Calculated properties

monoclinic zirconium oxide, (Nb_{Zr}–Vac_{O}) defect complex, charge -2, spin 1/2, on the O site with 4 Zr at a mean 2.21 Å, about C1 symmetry, nucleus: Zr with 6 O at 2.08 to 2.26 Å, 3.2 Å from the atom with the most spin; r²SCAN on HSE06 geometries (remark: hardly checked against measurements for such a metal; the isotropic part is numerically unsure by about 3 MHz; the isotropic part lacks core polarization; in a test radical the isotropic part was over 25% off the all-electron value); ⁹¹Zr isotropic hyperfine coupling constant: 18.6 MHz
ordered Hf0.5Zr0.5O2 (No. 7), (Sr_{Hf}–Vac_{O}) defect complex, polar orthorhombic phase, Hf and Zr in alternate (001) planes, charge -1, spin 1/2, on the O site with 2 Hf and 1 Zr at a mean 2.11 Å, about C1 symmetry, nucleus: Zr with 7 O at 2.04 to 2.27 Å, 3.53 Å from the atom with the most spin; PBEsol on HSE06 geometries (remark: the isotropic part is numerically unsure by about 3 MHz; the isotropic part lacks core polarization); ⁹¹Zr isotropic hyperfine coupling constant: -16.7 MHz